Simulation summary

Task: estimate the r²SCAN+SOC result for a neutral Ir-on-Al antisite defect (IrAl) (site 2 of 2) in tetragonal Al4 Ga1 Ir5 (space group P4/mmm) (cell size N_atoms = 40).
Answer: near-Fermi-level density of states (DOS, window half-width ≈ 0.4 eV) 0.368 states/eV per atom

Q: What does BLYP give for AlB2-type ZrB2?
A: The near-Fermi-level density of states (DOS, window half-width ≈ 0.4 eV) is 0.096 states/eV per atom.

Q: What does HSE06 give for P substituting for O (2-fold site) in α-V2O5 (space group Pmmn) (5% P) (remark: doubtful)?
A: The calculated maximum gap around the Fermi energy is 0.544 eV and the calculated electronic gap between occupied and empty levels is 0.544 eV.
Experimentally, undoped V2O5 (Pmmn) has a band gap of 2.3 eV.

Q: What does rev-vdW-DF2 give for monoclinic Se5 Te1 W3 (space group Cm)?
A: The m_e* is 0.65 m_0.

Task: estimate the r2SCAN result for a film with its surfaces parallel to the (11-20) planes of Au1 Ba1 Sn1 (approximately 12 Å thick).
Answer: near-Fermi-level density of states (DOS, window half-width ≈ 0.2 eV) 0.549 states/eV per atom

Q: What does HSE03 give for the neutral C interstitial (C_i) in rhombohedral Co1 Fe6 (space group R-3m) (cell size N_atoms = 28)?
A: The near-Fermi-level density of states (DOS, window half-width ≈ 0.4 eV) is 0.364 states/eV per atom, the DOS spin polarization near E_F is -43.38 %, the total magnetization of the cell is 72.02 μB and the maximum local spin moment is 3.044 μB.

Task: estimate the PBEsol result for a (100) slab of tetragonal Cl3 Cu1 Rb1 (space group I4/mmm) (13.6 Å thick layer).
Answer: ionisation energy 6.21 eV

Q: What does SCAN give for zircon-type ZrSiO4?
A: The formation energy from the elements is -3.51 eV/atom.
Experiment gives it a formation enthalpy of -2023.8 kJ/mol (zircon, 298 K).

Q: What does r2SCAN give for Y replacing Hf (YHf) in tetragonal Ge1 Hf2 (space group I4/mcm) (1 out of 16)?
A: The lattice parameter a is 6.644 Å, the unit-cell parameter c is 5.309 Å, the ⟨d⟩ from the doped site to its 15 NNs is 3.252 Å and the per-atom volume change ΔV/V_0 is 1.729 %.

Task: estimate the r2SCAN result for the (100) surface of Cd4ZnS5 (space group Imm2) (4.0 Å film).
Answer: E_vac − E_CBM 3.64 eV

Q: What does vdW-DF2 give for a neutral vacancy on the Si sublattice (VSi) (site 3 of 3) in trigonal Ge3 Si1 (space group P3) (cell size N_atoms = 72)?
A: The calculated electronic gap between occupied and empty levels is 0.000 eV.

Q: What does BEEF-vdW give for Se replacing S (SeS) (site 2 of 4) in trigonal Hg1 S2 Te1 Zn2 (space group P3m1) (Se doping level: 25%)?
A: The calculated electronic gap between occupied and empty levels is 0.000 eV.

Q: What does HSE06 give for PdGeS2Te (space group C2/m)?
A: The m_e* is 0.57 m_0.

Task: estimate the r²SCAN+D3(BJ)-ATM result for a neutral native S interstitial (S_i) in trigonal Ba1 O8 S2 Zn1 (space group P-3) (36-atom supercell, referenced to the pure elements).
Answer: formation energy E_f 3.59 eV

Task: estimate the PBEsol result for Nb substituting for Hf in Zn2HfO4 (space group Pbam) (1 in 4) (remark: doubtful: two programs disagree under PBEsol).
Answer: substitution energy 3.19 eV

Task: estimate the r2SCAN result for cubic Co3 Cu4 Hf4 Ir1 Sc4 (space group P-43m) (remark: doubtful: it includes the strain energy of another functional's geometry).
Answer: ΔH_mix relative to ScHfIrCu (F-43m) and ScHfCoCu (F-43m) 28.11 meV atom⁻¹